DFT results

We ran r2SCAN ΔSCF on interstitial H in wurtzite BeO (P63mc) (charge -1, atom: Be with 1 H at 1.43 Å and 4 O at 1.68 to 1.85 Å, 1.4 Å from the defect) (remark: such values missed their lab check, which had only other elements; functionals differ on Be's initial-state shifts) and found that its Be 1s BE shift due to initial-state effects, relative to the perfect lattice is -0.55 eV and its core-hole screening component of the beryllium 1s XPS chemical shift vs. the defect-free crystal is -0.34 eV.